Relaxed structures from a DFT study of a Ga vacancy near the interface of SiO2 on the polar faces of GaN

They can include metastable forms and reference structures, such as a clean host or a free molecule. Learned potentials proposed many of the starting structures, and made any amorphous part.

A periodic cell (Ga157H12N150O146Si66, charge +4, net moment 1 μB), relaxed in HSE06:
531
Lattice="11.0371 11.4701 0 -11.9201 11.4701 0 0.483 -0.349 25.1699" pbc="T T T"
N 5.652 7.881 0.33
N -9.14 8.904 0.412
N -3.017 7.223 0.496
N -3.345 18.678 0.503
N 0.062 6.476 0.65
N -6.841 11.191 0.588
N -2.143 4.154 0.669
N 3.225 5.789 0.706
N -6.043 8.062 0.659
N -2.47 15.651 0.661
N 5.811 16.328 0.71
N -5.623 16.429 0.653
N 2.831 17.235 0.672
N -0.256 17.979 0.7
N 1.018 3.503 0.818
N 7.707 10.387 0.815
N 1.502 11.948 0.849
N -9.998 11.993 0.833
N -4.665 13.442 0.849
N 0.626 14.964 0.801
N -1.177 21.072 0.814
N -1.161 1.201 0.892
N -0.684 9.553 0.857
N -3.71 10.382 0.851
N -1.521 12.65 0.87
N 6.682 13.284 0.903
N -7.757 14.242 0.926
N 3.688 14.155 0.908
Ga -3.477 5.441 1.248
Ga -7.37 9.409 1.191
Ga 1.503 18.576 1.243
Ga -0.409 4.711 1.329
Ga -6.442 6.236 1.334
Ga 5.018 6.248 1.302
Ga -1.251 7.74 1.276
Ga -4.272 8.579 1.322
Ga 7.291 8.561 1.268
Ga -10.405 10.14 1.305
N 4.442 10.793 1.339
Ga -8.166 12.401 1.349
Ga -0.734 16.244 1.341
Ga -3.813 16.907 1.255
Ga -1.555 19.239 1.279
Ga 2.784 3.986 1.394
Ga 1.75 6.832 1.394
Ga -5.12 11.626 1.382
Ga -2.868 13.904 1.404
Ga 8.497 13.873 1.42
Ga 2.375 15.508 1.397
Ga 0.57 1.73 1.492
Ga 0.947 10.272 1.486
Ga -1.997 10.911 1.506
Ga 9.486 10.909 1.487
Ga 3.21 12.431 1.491
Ga 0.163 13.233 1.482
Ga -5.986 14.703 1.462
Ga 5.446 14.655 1.525
Ga 6.337 11.512 1.559
N 3.738 9.97 1.982
N -3.402 5.522 3.234
N 5.01 6.337 3.229
N -1.218 7.804 3.247
N 7.23 8.577 3.213
N -7.359 9.366 3.19
N 4.099 9.461 3.202
N -3.825 16.997 3.213
N 1.494 18.559 3.222
N -1.624 19.283 3.239
N 2.79 4.033 3.321
N -0.32 4.758 3.285
N -6.461 6.292 3.278
N 1.896 7.093 3.258
N -4.267 8.573 3.267
N -10.426 10.117 3.26
N -5.138 11.639 3.325
N -8.215 12.412 3.31
N -2.924 13.935 3.348
N 2.361 15.487 3.33
N -0.735 16.227 3.292
N 0.6 1.718 3.402
N -2.509 2.465 3.365
N 1.029 10.119 3.357
N -2.032 10.878 3.415
N 9.444 10.872 3.4
N 3.261 12.43 3.417
N 0.184 13.182 3.397
N -6.014 14.722 3.369
N 5.45 14.687 3.432
N 6.377 11.637 3.462
Ga 3.258 5.801 3.941
Ga 0.084 6.539 3.945
Ga -2.978 7.285 3.944
Ga -6.049 8.087 3.91
Ga 5.518 8.068 3.916
Ga -9.097 8.858 3.915
Ga -6.908 11.12 3.945
Ga -2.501 15.733 3.947
Ga -5.566 16.508 3.95
Ga 2.807 17.287 3.933
Ga -0.273 18.023 3.901
Ga -3.359 18.756 3.921
Ga -1.168 1.203 4.029
Ga 1.018 3.51 3.985
Ga -2.094 4.266 3.959
Ga -5.146 5.037 3.978
Ga 2.329 8.847 3.978
Ga -0.758 9.559 3.998
Ga 7.701 10.338 4.027
Ga -3.828 10.351 3.971
Ga -9.982 11.891 3.958
Ga -1.599 12.675 4.027
Ga -4.694 13.417 3.985
Ga -7.799 14.195 3.971
Ga 0.595 14.988 3.992
Ga -1.134 21.051 3.952
Ga 4.624 11.253 4.119
Ga 1.485 11.917 4.056
Ga 6.797 13.446 4.064
Ga 3.669 14.241 4.052
N 5.444 8.102 5.848
N 1.018 3.499 5.909
N -2.09 4.267 5.904
N -5.154 5.029 5.919
N 3.255 5.81 5.861
N 0.142 6.553 5.878
N -2.958 7.298 5.895
N -6.034 8.077 5.875
N -9.105 8.858 5.869
N 2.377 8.86 5.894
N -0.714 9.58 5.921
N -3.822 10.351 5.913
N -6.91 11.122 5.896
N -10.004 11.888 5.902
N -4.723 13.426 5.91
N -7.812 14.206 5.907
N 0.581 14.961 5.914
N -2.526 15.746 5.886
N -5.596 16.52 5.881
N 2.808 17.263 5.874
N -0.291 18.02 5.859
N -3.397 18.78 5.869
N -1.15 21.06 5.892
N -1.172 1.192 5.965
N 7.668 10.346 5.952
N 4.568 11.135 6.002
N 1.471 11.885 5.965
N -1.608 12.665 5.959
N 6.759 13.425 5.979
N 3.659 14.206 5.978
Ga 2.78 4.026 6.529
Ga -0.32 4.757 6.537
Ga 1.921 7.061 6.519
Ga -8.241 12.398 6.529
Ga -2.961 13.955 6.532
Ga -6.035 14.725 6.536
Ga -0.75 16.233 6.53
Ga 1.488 18.54 6.5
Ga -1.622 19.288 6.532
Ga 0.616 1.702 6.569
Ga -2.506 2.48 6.576
Ga -3.409 5.531 6.606
Ga -6.476 6.303 6.572
Ga 5.011 6.308 6.562
Ga -1.205 7.814 6.562
Ga -4.279 8.574 6.572
Ga 7.221 8.572 6.589
Ga -7.344 9.341 6.56
Ga 4.135 9.338 6.607
Ga -10.434 10.109 6.565
Ga 1.025 10.111 6.614
Ga -2.054 10.854 6.558
Ga 9.454 10.85 6.578
Ga -5.144 11.634 6.552
Ga 6.365 11.637 6.623
Ga 3.217 12.42 6.619
Ga 0.162 13.187 6.598
Ga 5.442 14.728 6.596
Ga 2.323 15.51 6.576
Ga -3.841 17.009 6.58
N 1.937 7.072 8.432
N -2.983 13.948 8.449
N 1.499 18.536 8.421
N 0.626 1.698 8.529
N 2.752 4.048 8.453
N -0.332 4.75 8.466
N -6.474 6.291 8.527
N 5.012 6.308 8.507
N -1.207 7.818 8.496
N -4.267 8.573 8.528
N 7.211 8.576 8.533
N -7.334 9.336 8.523
N 4.144 9.333 8.55
N -10.443 10.112 8.528
N -2.032 10.837 8.491
N 9.454 10.837 8.514
N -5.137 11.634 8.497
N 6.346 11.63 8.55
N -8.251 12.401 8.469
N 3.21 12.4 8.538
N 0.178 13.164 8.537
N 8.508 13.933 8.497
N -6.053 14.732 8.472
N 5.423 14.719 8.527
N 2.286 15.506 8.502
N -0.765 16.206 8.463
N -3.872 17.003 8.534
N -1.643 19.287 8.473
N -3.428 5.519 8.563
N 1.031 10.111 8.566
Ga 0.166 6.549 9.024
Ga -1.643 12.669 9.024
Ga -7.846 14.225 9.036
Ga -0.269 18.01 9.006
Ga -1.188 1.185 9.07
Ga 1.009 3.519 9.136
Ga -6.913 11.153 9.102
Ga 4.561 11.157 9.145
Ga -4.741 13.441 9.117
Ga 3.62 14.232 9.088
Ga -2.533 15.713 9.128
Ga 1.912 20.285 9.132
Ga -2.09 4.233 9.162
Ga 3.241 5.804 9.163
Ga -2.959 7.298 9.21
Ga -6.008 8.044 9.207
Ga 5.479 8.048 9.229
Ga 2.351 8.817 9.167
Ga -0.728 9.566 9.218
Ga -3.795 10.362 9.163
Ga 7.693 10.356 9.198
Ga -9.974 11.876 9.192
Ga 6.742 13.437 9.172
Ga 0.544 14.958 9.207
Ga -5.64 16.483 9.235
Ga 2.787 17.269 9.183
Ga -3.389 18.772 9.203
Ga -1.151 21.027 9.213
Ga 1.473 11.889 9.261
Ga 5.833 16.48 9.264
N 0.22 6.55 10.889
N -1.682 12.675 10.893
N -7.917 14.252 10.91
N -0.215 17.998 10.869
N 9.854 12.656 10.971
N 3.549 14.253 10.959
N 0.944 3.514 11.134
N -2.106 4.194 11.096
N 3.249 5.803 11.072
N -9.094 8.821 11.071
N 2.391 8.822 11.105
N -3.735 10.382 11.103
N 7.744 10.38 11.127
N -6.935 11.169 11.067
N 4.534 11.175 11.096
N -4.791 13.442 11.058
N 6.698 13.431 11.11
N -2.559 15.693 11.059
N 2.793 17.256 11.097
N -2.962 7.275 11.182
N -5.994 8.064 11.221
N 5.491 8.072 11.232
N -0.697 9.505 11.228
N 0.459 14.918 11.219
N -5.703 16.453 11.245
N -3.403 18.756 11.171
N -1.115 20.955 11.21
N -9.96 11.894 11.265
N 1.487 11.888 11.308
N 5.778 16.443 11.266
Ga 0.546 1.682 11.492
Ga -7.342 9.366 11.463
Ga 4.146 9.374 11.502
Ga -0.368 4.87 11.626
Ga -0.816 16.331 11.621
Ga -1.134 7.623 11.681
Ga -1.946 10.926 11.679
Ga 9.538 10.875 11.741
Ga -5.118 11.644 11.683
Ga 6.36 11.634 11.738
Ga -8.14 12.541 11.722
Ga -0.009 13.061 11.711
Ga -2.998 13.903 11.661
Ga 8.5 13.872 11.732
Ga -6.19 14.609 11.699
Ga 5.284 14.602 11.734
Ga -1.563 19.079 11.672
Ga 2.757 4.042 11.752
Ga -3.451 5.454 11.786
Ga 1.91 7.017 11.79
Ga 3.312 12.537 11.751
Ga 2.28 15.495 11.801
Ga -3.895 16.937 11.767
Ga 1.461 18.491 11.777
Ga -4.21 8.631 11.877
Ga 7.277 8.632 11.904
Ga 1.079 10.038 11.919
Ga 0.646 21.509 11.903
Ga 4.911 6.296 11.979
Ga 4.465 17.754 11.985
O -0.847 5.992 13.104
O -1.315 17.526 13.07
O -1.002 11.793 13.184
O -7.057 13.497 13.161
O 4.415 13.49 13.192
H 2.749 3.953 13.275
H 1.709 6.875 13.296
H 2.298 15.441 13.329
H 1.241 18.403 13.289
O 6.054 11.138 13.419
O -5.337 11.265 13.403
O 10.239 11.426 13.353
O 8.393 13.311 13.445
O -3.019 13.45 13.411
O -3.307 5.287 13.567
O 1.315 9.602 13.647
O -3.752 16.756 13.552
O 1.024 21.165 13.626
O -4.086 8.936 13.664
O 7.397 8.899 13.704
O 4.685 6.429 13.797
O 4.275 17.85 13.807
Si -2.145 12.389 14.246
Si -1.892 5.517 14.279
Si 9.215 12.236 14.33
Si -2.34 17.031 14.252
Si -4.454 10.345 14.377
Si 6.926 10.264 14.451
O -3.049 11.128 14.732
Si -7.038 13.841 14.777
Si 4.463 13.828 14.804
Si -9.157 9.438 14.948
Si 2.221 9.416 14.949
O 3.378 10.568 14.891
O 5.589 15.006 14.909
O -5.963 15.067 14.891
O -1.43 4.158 15.005
O -7.981 10.563 14.959
O 8.211 11.127 14.977
O -1.791 15.7 14.958
O 2.616 19.474 15.029
O 2.992 8.001 15.063
Si 3.816 6.612 15.152
O -8.52 14.285 15.239
Si 3.432 18.086 15.168
O 2.733 5.387 15.286
O -1.887 6.74 15.34
O 3.014 14.314 15.322
O -2.376 18.244 15.321
O 2.349 16.876 15.388
O -0.987 1.571 15.464
O -1.39 13.128 15.463
O 0.884 3.404 15.704
O 5.885 10.078 15.699
O -5.429 10.204 15.676
O -6.566 12.618 15.702
O 4.899 12.559 15.685
O 0.496 14.922 15.73
Si 2.405 3.919 15.882
Si 4.565 10.991 15.914
Si -1.076 14.643 15.945
Si -0.683 3.083 15.951
Si -6.794 11.03 15.956
Si 2.015 15.409 15.975
O -4.645 17.224 16.049
O -4.112 5.677 16.087
Si 6.289 15.645 16.225
Si -5.229 15.698 16.191
O 1.34 9.622 16.273
O 0.964 21.07 16.258
Si -3.004 6.821 16.493
Si -3.509 18.324 16.454
O -6.722 6.696 16.57
O 4.679 6.658 16.572
O -3.402 8.385 16.702
O 8.027 8.421 16.681
O -4.09 14.683 16.704
O -1.193 9.903 16.826
O 7.354 14.577 16.804
O -1.568 21.201 16.842
O 5.111 15.802 17.326
Si 0.274 9.575 17.447
O 4.015 10.795 17.424
O -6.356 15.808 17.353
O -1.221 3.179 17.504
O 2.625 3.985 17.459
Si 8.889 9.53 17.486
Si -2.639 9.584 17.491
O -7.286 10.782 17.479
O -1.646 14.772 17.475
Si -0.073 20.978 17.452
O 2.162 15.429 17.567
O -3.615 10.855 17.71
O 8.013 10.861 17.774
Si 5.167 5.819 17.893
O -2.416 6.356 17.928
Si 4.772 17.294 17.877
O -2.924 17.87 17.896
Si -3.171 14.585 18.042
Si -2.733 3.047 18.119
O 0.263 8.091 18.128
O 0.043 19.54 18.211
O -10.79 10.705 18.512
O 0.71 10.702 18.553
O -4.936 6.298 18.717
Si 2.593 4.786 18.835
O 6.493 6.314 18.763
O -3.402 13.191 18.809
O 3.94 5.694 18.944
Si 4.261 11.249 18.942
O 1.282 5.727 18.972
O 9.229 9.071 19.02
O -2.211 9.161 19.004
Si -7.181 11.347 18.985
Si -4.064 11.733 19.008
Si 7.401 11.674 19.021
O 8.047 13.143 18.967
Si 2.263 16.213 18.956
O 3.574 17.166 18.95
O -3.173 4.229 19.145
Si -3.413 5.837 19.096
O 5.822 11.641 19.071
O -3.644 15.73 19.104
Si -3.878 17.331 19.086
O -5.652 11.811 19.206
O -8.121 12.663 19.16
O 0.981 17.181 19.187
O 3.427 12.574 19.321
Si 0.778 7.205 19.372
Si 0.536 18.698 19.503
O 2.58 3.605 19.923
O 2.086 7.971 19.939
O 3.892 9.954 19.89
O -7.641 10.175 20.036
Si -10.956 11.228 20.029
Si 0.588 11.252 20.073
O 2.382 15.036 20.053
O 1.806 19.465 20.149
Si -9.033 13.523 20.188
O 1.453 1.278 20.257
O -3.485 11.002 20.347
O 1.087 12.767 20.333
Si -2.189 10.046 20.358
Si 9.261 9.97 20.353
O 10.425 11.072 20.433
Si 2.564 13.471 20.369
O -2.981 6.5 20.5
O -0.372 7.053 20.526
O 7.807 10.797 20.455
O -0.934 11.05 20.546
O -3.348 17.956 20.496
O -0.708 18.594 20.565
Si 2.686 9.24 20.695
Si -8.762 9.356 20.878
O -10.081 10.297 21.017
O 1.538 10.326 21.021
Si -2.147 18.743 21.237
Si -1.795 7.292 21.251
O -2.113 8.868 21.452
O -2.559 20.308 21.48
O -8.199 13.613 21.569
O 5.119 11.573 21.8
O 3.355 13.457 21.793
O 3.103 8.676 22.181
Ga 6.302 10.348 22.201
O -8.286 8.958 22.39
O -6.263 12.013 22.489
O 5.851 8.636 22.717
Si 4.483 12.748 22.704
O -1.839 6.72 22.814
Si -7.219 13.249 22.757
O -2.077 18.221 22.812
O 0.781 7.638 23.242
Si 2.138 8.443 23.442
O -5.808 9.083 23.43
O -6.438 14.566 23.389
O -0.432 4.466 23.514
O 2.315 5.229 23.496
O 4.871 6.211 23.463
O 5.589 13.62 23.5
O -3.396 15.68 23.505
O 4.509 15.947 23.461
O -0.74 16.066 23.546
O 1.945 16.569 23.515
O -4.645 17.841 23.525
O 0.684 19.185 23.534
O -1.776 2.147 23.63
O -3.148 4.353 23.578
O -4.505 6.623 23.626
O 7.247 10.957 23.594
O 0.91 12.33 23.626
O -1.843 13.639 23.58
O 1.11 1.213 23.733
Si 5.985 7.398 23.68
Ga 0.597 5.896 23.796
O -3.181 8.665 23.835
O 9.878 10.633 23.826
Ga -5.805 10.843 23.767
O -4.026 11.277 23.826
O 3.877 18.427 23.761
Si 1.874 20.222 23.753
Si -2.956 7.083 23.922
O 8.291 8.563 23.86
O -9.769 10.268 23.859
O -1.468 10.569 23.867
O 3.578 11.975 23.89
O -8.231 12.624 23.921
Ga 6.149 15.399 23.905
Ga -5.127 15.716 23.906
Ga 0.394 17.418 23.899
Si -3.166 18.498 23.943
Si -1.743 3.699 24.013
Si -1.956 15.164 24.008
Si 3.395 16.894 24.039
Ga -0.618 0.874 24.094
Si -5.722 7.647 24.052
Ga -0.854 12.254 24.059
Si 3.467 5.997 24.23
O 1.914 9.864 24.186
Si 8.433 10.123 24.233
Si -9.585 11.813 24.25
Si -2.968 10.182 24.257
Si 2.091 11.491 24.252
O 2.984 7.567 24.62
H 1.12 14.594 24.949
H 1.491 3.074 24.968
H -0.246 9.34 25.013
H 7.103 12.897 25.049
H -4.143 13.006 24.999
H -0.735 20.82 24.968
H 4.282 13.77 25.063
H -7.231 13.947 25.083
